Calculated properties

Within r2SCAN+U and HSE06, Ga4V2O9 [#165] is found to have a highest polar longitudinal frequency of 727 cm-1.

Hg3BeTe4 [I-42m] was studied in r2SCAN and r2SCAN+rVV10, where its highest polar longitudinal frequency equals 428 cm-1.

AgMg2GaS4 [#121] was studied in r2SCAN, where its highest polar longitudinal frequency equals 410 cm-1.

Within r2SCAN and r2SCAN+rVV10, GeAsSe [C2/m] is found to have a highest polar longitudinal frequency of 303 cm-1.

Within r2SCAN+rVV10 and HSE06, FeCH3PO3·H2O [#4] is found to have a highest polar longitudinal frequency of 3665 cm-1.

SrCaZnSb2 [#36] was studied in r2SCAN and r2SCAN+rVV10, where its highest polar longitudinal frequency equals 243 cm-1.

GaSbO4 (gallium antimonate) [#65] was studied in r2SCAN, where its highest polar longitudinal frequency equals 796 cm-1.

Zn3InGaO6 [#160] was studied in r2SCAN, where its highest polar longitudinal frequency equals 639 cm-1.

Within r2SCAN, thenardite-type cadmium orthosilicate is found to have a highest polar longitudinal frequency of 971 cm-1.

CdCl2-type nickel dichloride was studied in r2SCAN+U+rVV10 and HSE06, where its highest polar longitudinal frequency equals 301 cm-1.

BaCuScTe3 [#63] was studied in r2SCAN and r2SCAN+rVV10, where its highest polar longitudinal frequency equals 229 cm-1.

Within r2SCAN+U and HSE06, FeTaO4 [C2/m] is found to have a highest polar longitudinal frequency of 1013 cm-1.

FeSb(PO4)2 [#11] was studied in r2SCAN+U+rVV10 and HSE06, where its highest polar longitudinal frequency equals 1218 cm-1.

PuOF (plutonium oxyfluoride) [#129] was studied in r2SCAN and HSE06, where its highest polar longitudinal frequency equals 527 cm-1.

Within r2SCAN and r2SCAN+rVV10, Ba2ZrS4 [#139] is found to have a highest polar longitudinal frequency of 439 cm-1.

Within r2SCAN, Hg2Zn2OF6 [Fd-3m] is found to have a highest polar longitudinal frequency of 473 cm-1.

Within r2SCAN+U and HSE06, Sr3Ni2O6 [R-3c] is found to have a highest polar longitudinal frequency of 623 cm-1.

Within r2SCAN, Aurivillius-phase Bi2NbO5F [#29] is found to have a highest polar longitudinal frequency of 900 cm-1.

Zr2TiSnO8 [#3] was studied in r2SCAN, where its highest polar longitudinal frequency equals 788 cm-1.

Ba2BiScO6 [Fm-3m] was studied in r2SCAN, where its highest polar longitudinal frequency equals 672 cm-1.

C3H9Cl3GaOP [Cc] was studied in r2SCAN and r2SCAN+rVV10, where its highest polar longitudinal frequency equals 3143 cm-1.

Within r2SCAN, antiperovskite Mg3AsN is found to have a highest polar longitudinal frequency of 629 cm-1.

K2In2B2P4O16(OH)2 [#2] was studied in r2SCAN, where its highest polar longitudinal frequency equals 3729 cm-1.

zincochromite (zinc chromite) was studied in r2SCAN+U and HSE06, where its highest polar longitudinal frequency equals 716 cm-1.

Ge3(PO4)F3 [#1] was studied in r2SCAN, where its highest polar longitudinal frequency equals 1119 cm-1.

Al2CrF9 [P-3m1] was studied in r2SCAN+U and HSE06, where its highest polar longitudinal frequency equals 792 cm-1.

titanite (calcium titanium silicate) [#15] was studied in r2SCAN, where its highest polar longitudinal frequency equals 1009 cm-1.

Within r2SCAN+rVV10 and HSE06, CuC6H8O4·2H2O [#2] is found to have a highest polar longitudinal frequency of 3231 cm-1.

Within r2SCAN, CaCu2SiSe4 [#121] is found to have a highest polar longitudinal frequency of 435 cm-1.

Within r2SCAN, Ba4OF6 [#137] is found to have a highest polar longitudinal frequency of 401 cm-1.

Within r2SCAN and HSE06, NaCuF3 (sodium copper trifluoride) [#14] is found to have a highest polar longitudinal frequency of 585 cm-1.

Within r2SCAN and HSE06, GdCl3 [P63/m] is found to have a highest polar longitudinal frequency of 253 cm-1.